Ag7In2Sn (Cm) by r²SCAN -> average bond length from Sn to its 12 closest atoms 3.018 Å, average bond length from In to its 12 closest atoms 2.992 Å
Pd4Cu3InSn (Cm) by r²SCAN -> average bond length from Sn to its 12 closest atoms 2.781 Å, average bond length from In to its 12 closest atoms 2.779 Å